| compound | case | theory | remark | per-cell infrared absorption intensity summed over x and y in the surface plane [km/mol] |
|---|---|---|---|---|
| Q³ α-cristobalite SiO<sub>2</sub>(101) surface (4.9 SiOH nm⁻²) | band of the Zr-O stretch of OH bonded to Zr (mixed with the motion of the slab's own bonds; one mode per cell) at the reacting site after the step Zr-O-H* + HfCl4 → Zr-O-HfCl3* + HCl (earlier: ZrCl4 binds at O-H and loses Cl as HCl, then H2O replaces the grafted group's Cl with OH, releasing HCl (three times)), 1.6 nm² surface cell | DFT (PBEsol) | not checked against measurements; the product may have lower forms; less sure, as it couples to atoms that were held; rough, from few k-points | 180 |